HSE12s+SOC predicts that the Hf-Hg-Al compound Hf5Hg4Al (space group P4/mmm) (at the lattice parameters of Hf5Zn4Al) has a theoretical band gap of 0.00 eV.

optB88-vdW predicts that the Co-Ni-Al compound CoNi3Al2 (space group P4mm) has a net spin moment of 0.10 μ_B/atom.

HSE06 gives Mg3Y3PtAuAl (space group P-6) (remark: doubtful: it includes the strain energy of another functional's geometry) a heat of formation of -0.72 eV atom⁻¹.

SOGGA gives BaCrF6 (space group R-3m) (spins ferromagnetic) a net spin moment of 0.25 μ_B/atom.

TPSS predicts that the scandium indium gallium oxide Sc2InGaO6 (space group R3) (R3-type order, 67% pairs of dissimilar atoms) (remark: doubtful) has a hole effective mass (harmonic mean over directions) of 2.265 m_0.

LDA predicts that the Rh-Cu-Al compound RhCu2Al4 (space group Cmmm) has a theoretical band gap of 0.00 eV.

r2SCAN gives Ga7AlAs2Sb6 (space group Pm) (+2.4% biaxial strain in the (001) plane) a strain energy of 8.235 meV atom⁻¹ and a ⟨σ∥⟩ (tension positive) of 2.009 GPa.

HSE06 gives the rubidium palladium nickel hydride Rb2PdNiH6 (space group P-3m1) a me* of 0.31 m_0.

rSCAN gives the titanium platinum sulfide TiPtS4 (space group I4_1md) (remark: doubtful: it includes the strain energy of another functional's geometry) a heat of formation of -0.71 eV atom⁻¹.

r2SCAN+D3(BJ) gives C10H14O4Pt (space group P-1) (remark: doubtful) a me* of 2.67 m_0.

r2SCAN predicts that TiVFeCo (space group F-43m) (+1.6% biaxial strain in the (001) plane) (remark: doubtful) has a DOS near EF (about ±0.2 eV) of 0.756 states/eV per atom, an average vF of 2.749 10⁵ m/s, an electron spin polarization in an energy window around EF of 54.96 %, a maximum local spin moment of 1.773 μB, a strain energy of 5.676 meV atom⁻¹ and a ⟨σ∥⟩ (tension positive) of 4.474 GPa.

LAK predicts that the hafnium vanadium antimonide Hf6VSb2 (space group P-62m) (3 GPa) has a DOS near EF (about ±0.2 eV) of 0.683 states/eV per atom.

PBEsol+DMFT gives La2CoAg (space group P21/m) (+0.75% uniaxial strain along [010]) a max. long-lived d moment (PM state) of 0.130 μB, a maximum instantaneous local moment of a d shell of 1.445 μB and a quasiparticle mass renormalisation of 1.136.

HSEsol predicts that the molybdenum germanide Mo5Ge3 (space group I4/mcm) ([110] axis strained uniaxially by -2.25%) has a theoretical band gap of 0.00 eV. When unstrained Mo5Ge3 (I4/mcm) is measured, the band gap is 0 eV (metallic, no gap).

PET-OMat-S (machine-learned potential) gives the molybdenum chromium carbide MoCr2C (space group Cmcm) a V/N of 10.6 Å³/atom.

PBEsol predicts that the Mn-Pt-Ni compound MnPt2Ni3 (space group Pmmm) (4 GPa) has a V/N of 12.1 Å³/atom.

r2SCAN predicts that Zr4ZnC2Bi (space group P-6m2) has a cell length a of 3.393 Å, a lattice constant c of 14.39 Å, a density ρ of 7.680 g/cm^3 and a mean nearest-neighbor separation of 2.503 Å.

HSE06 gives the manganese fluoride MnF3 (space group C2/c) (FM configuration) a net spin moment of 1.00 μ_B/atom.

N12 predicts that MnFeIn (space group Pnma) has a net spin moment of 1.75 μ_B/atom.

MACE-MPA-0 (machine-learned potential) predicts that infinite-layer SrCuO2 ((100) biaxial strain, ε = -3.6%) has a strain energy of 24.02 meV atom⁻¹ and a ⟨σ∥⟩ (tension positive) of -8.560 GPa.

r2SCAN+D3(BJ) predicts that C18H12F4 (space group P-1) (remark: doubtful) has a me* of 1.51 m_0.

HSE06 predicts that AgAlGeS4 (space group I-4) has a theoretical band gap of 3.26 eV.

AM05 predicts that W4Ge3Si5 (space group Cm) ((010) biaxial strain, ε = +2.4%) has a V/N of 14.5 Å³/atom.

MACE-MPA-0 (machine-learned potential) gives Zn4SSe3 (space group Pmm2) a bulk modulus K of 60 GPa.

HSE06+D3 gives Mg3SiS2F6 (space group P-3m1) a theoretical Eg^dir of 4.934 eV.

r2SCAN predicts that the potassium tantalum niobium oxide K2TaNbO6 (space group P4/mmm) has a heat of formation of -2.85 eV atom⁻¹.

PBEsol gives the Y-Zn-Al compound YZnAl4 (space group F-43m) a heat of formation of -0.13 eV atom⁻¹.

PBEsol+DMFT gives Ca3Mn2CoRu3As6 (space group F222) (at the lattice parameters of Ca3Mn2CoRu3P6) a theoretical band gap of 0.00 eV.

PBEsol gives anatase-type ZrO2 (space group I41/amd) a heat of formation of -3.52 eV atom⁻¹. As measured, ZrO2 (phase not stated) has a formation enthalpy of -1090 kJ/mol (298 K).

BEEF-vdW predicts that the Co-Au-Sn compound Co3Au3Sn2 (space group P-4m2) (remark: doubtful) has a DOS near EF (about ±0.2 eV) of 0.747 states/eV per atom, an electron spin polarization in an energy window around EF of -1.30 % and a maximum local spin moment of 1.103 μB.

r2SCAN predicts that K2SCl4I2 (space group I4/mmm) has a V/N of 30.7 Å³/atom.

PBEsol predicts that the zirconium nickel germanide ZrNiGe (space group P4/nmm) has a V/N of 15.5 Å³/atom.